Formula & Case & Method & Remark & Result \\
\hline
amorphous HfO2 on amorphous In3GaZn2O8 & In atom (bonded to 5 O at 2.08 to 2.20 Å; 2.2 Å from the defect's centre; 2.4 Å into the amorphous In3GaZn2O8 from the interface) at an O vacancy (charge 0; 1.6 Å into the amorphous In3GaZn2O8 from the interface) in a stack & r²SCAN ΔSCF on HSE06 geometries & atoms' shifts narrowly missed their lab check; one small model of the interface & ΔEB(In 3d) relative to the same atom in the defect-free system -0.15 eV \\
bixbyite In₂O₃ & Mo substituting for In, charge +3, on the In site with 6 O at 2.13 to 2.23 Å, atom: In with 6 O at 2.13 to 2.42 Å, 3.5 Å from the defect & PBEsol ΔSCF on r²SCAN geometries & such values missed their lab check, which had only other elements & In 3d BE shift referenced to the same crystallographic site in the pristine host 1.13 eV; In 3d core-level binding energy shift relative to the average over In sites in the perfect crystal 1.09 eV \\
a-InGaZnO₄ (cooling rate 270 K/ps) & In atom (with a share of the trapped electrons; neighbours O at 2.09, 2.16, 2.18 and 2.19 Å; nearest metal Ga at 2.88 Å; 1.9 Å from the defect) at an O vacancy (charge 0; the missing O was bonded to 2 In, 1 Ga and 1 Zn; nearest metals Ga at 1.6 Å, In at 1.9 Å, Zn at 2.0 Å, In at 2.3 Å and In at 3.6 Å) & r²SCAN ΔSCF & not checked against measurements; a learned potential made the glass & In 3d core-level shift (CLS) from the mean In binding energy in the pristine film -0.18 eV \\
a-In-Ga-O (cation ratio In:Ga = 3:1) & In atom (with a share of the trapped electrons; neighbours O at 2.19, 2.20, 2.25, 2.27 and 2.29 Å; nearest metal In at 3.04 Å; 1.97 Å from the defect) at an O vacancy (charge 0; the missing O was bonded to 3 In; nearest metals In at 1.7 Å, In at 2.0 Å, In at 2.1 Å, In at 3.7 Å and In at 3.7 Å) & r²SCAN ΔSCF & not checked against measurements; a learned potential made the glass; the structure isn't a minimum in HSE06; it may ionize in a larger cell & In 3d core-level shift (CLS) from the mean In binding energy in the pristine film -0.33 eV \\